Calculated properties

According to GGA-PBE, rock-salt ZrN [Fm-3m] has a density of electronic states g(E) within roughly 0.2 eV on either side of the Fermi level of 0.342 states/eV per atom and a ⟨v_F⟩ of 9.986 10⁵ m/s.